First-principles data

compound	symmetry	system	method	ΔH_f [eV atom⁻¹]
TmCd3 intermetallic	Cmcm	spin-unpolarized	r2SCAN meta-GGA	-0.30
LaTaO4 (lanthanum tantalum oxide)	Cmc21	-	r2SCANh	-3.54
AgPb2YSe4 (silver lead yttrium selenide)	C2/m	-	r2SCAN+rVV10	-1.02
TiTa2B6	P6/mmm	-	r2SCAN meta-GGA	-0.85
K3Ba(C2)(CN)3	Amm2	-	r2SCAN meta-GGA	-0.25
Pd6BePb	P4/mmm	-	r2SCAN meta-GGA	-0.22
V7O8	C2/m	-	r2SCAN+U	-2.25
Sc2NiSb2 (scandium nickel antimonide)	I-42d	-	DFT (PBE)	-0.88
LuAlO3	C2/c	-	HSE06 hybrid DFT	-3.35
Hf7Zr2Se	P-6m2	-	r2SCAN meta-GGA	-0.25
SrAcCuH6	Cm	-	r2SCANh	-0.53
LuUO4 (lutetium uranium oxide)	I4/mcm	-	r2SCAN meta-GGA	-3.77